gas-phase dissociative ionization e⁻ + MoO2Cl2(py) → MoO2Cl2 + pyridine⁺ + 2 e⁻, py: pyridine; B2GP-PLYP-D3(BJ)//ωB97X-D3(BJ) (remark: not checked against measurements); thermodynamic energy threshold E_thr at 0 K: 10.01 eV
gas-phase dissociative ionization e⁻ + SiBr(OMe)2 → Si(OMe)2 + Br⁺ + 2 e⁻; PBE0-D3(BJ)//ωB97X-D3(BJ) (remark: not checked against measurements); thermodynamic energy threshold E_thr at 0 K: 13.99 eV
the gas-phase ion-pair formation e⁻ + SnF4(NCMe) → SnF4⁻ + MeCN⁺ + e⁻, NCMe: acetonitrile; ωB97M-V//ωB97X-D3(BJ) (remark: not checked against measurements); thermodynamic energy threshold E_thr at 0 K: 10.15 eV
gas-phase dissociative ionization e⁻ + BHEt → BEt + H⁺ + 2 e⁻; CCSD(T)//ωB97X-D3(BJ) (remark: not checked against measurements); thermodynamic energy threshold E_thr at 0 K: 16.70 eV
dissociative electron ionisation of an isolated CHFClBr molecule into CHClBr⁺, atomic fluorine and 2 outgoing electrons; ωB97M-V//ωB97X-D3(BJ); thermodynamic energy threshold E_thr at 0 K: 12.76 eV
gas-phase dissociative electron attachment e⁻ + Ni(CO)(CNMe) → Ni(CNMe)⁻ + CO, CNMe: methyl isocyanide; r²SCAN-D4//ωB97X-D3(BJ) (remark: not checked against measurements; the double hybrid and the other functionals disagree); thermodynamic energy threshold E_thr at 0 K: 2.03 eV
the gas-phase dissociative ionization e⁻ + MoCl2(OEt) → MoCl2⁺ + OEt + 2 e⁻; CCSD(T)//ωB97X-D3(BJ) (remark: not checked against measurements; a structure keeps a stray imaginary mode); thermodynamic energy threshold E_thr at 0 K: 12.60 eV
gas-phase dissociative ionization e⁻ + Se(NH2)(OiPr) → Se(NH2)⁺ + OiPr + 2 e⁻; CCSD(T)//ωB97X-D3(BJ) (remark: not checked against measurements); thermodynamic energy threshold E_thr at 0 K: 10.89 eV
electron-impact ion-pair formation from gas-phase TaCl5(NH3) producing TaCl5⁻ and NH3⁺; r²SCAN-D4//ωB97X-D3(BJ) (remark: not checked against measurements); thermodynamic energy threshold E_thr at 0 K: 8.75 eV
gas-phase DI process e⁻ + Sn(SH)3 → 2e⁻ + Sn(SH)2⁺ + SH; ωB97M-V//ωB97X-D3(BJ) (remark: not checked against measurements); thermodynamic energy threshold E_thr at 0 K: 10.06 eV
gas-phase ion-pair formation e⁻ + MgCpH → MgH⁺ + Cp⁻ + e⁻; PBE0-D3(BJ)//ωB97X-D3(BJ) (remark: not checked against measurements); thermodynamic energy threshold E_thr at 0 K: 8.87 eV
gas-phase dissociative ionization e⁻ + AlMe2(OPh) → AlMe(OPh)⁺ (rearranged) + CH3 + 2 e⁻; ωB97M-V//ωB97X-D3(BJ) (remark: not checked against measurements); thermodynamic energy threshold E_thr at 0 K: 9.86 eV